formula & symmetry & system & functional & remark & calculated band gap [eV] & experiment \\
\hline
tetragonal Rh₈Co & I4/mmm & (001)-oriented surface, 7.5 Å thick film & HSE & not the ground state & 0.00 & - \\
monoclinic AgSO₃ & C2/m & - & rev-vdW-DF2 & - & 0.00 & - \\
orthorhombic HfZrTi₆Ge₄ & Amm2 & - & r²SCAN & - & 0.00 & - \\
tetragonal MgCeSn₂ & I4̄2m & - & TASK & - & 0.00 & - \\
trigonal BaYPd₂Ga₂ & P3̄m1 & (112̄0)-oriented surface, 4.5 Å thick film & HISS & - & 0.00 & - \\
rhombohedral ZnSe & R3m & (112̄0)-oriented surface, 4.0 Å thick film & HISS & - & 3.94 & bulk ZnSe (F-43m): band gap = 2.7 eV (bulk) \\
Sr5TaSb3O15 & P3m1 & - & HSE & - & 2.95 & - \\
tetragonal TiGaAl & I4₁/amd & - & GGA-PBEsol & - & 0.00 & - \\
orthorhombic FeNi₅ & Cmmm & (010)-oriented surface, 10.4 Å thick film & HSE & - & 0.00 & - \\
tetragonal Ti₂CO & I4₁/amd & (110)-oriented surface, 4.5 Å thick film & HSE & - & 0.00 & - \\
monoclinic Hf₂Zr₃BN₄ & C2/m & - & SCAN & - & 0.00 & - \\
Hf2TiS2Se4 & C2/m & sheet, 1 layer & HSE06+D3 & - & 0.95 & - \\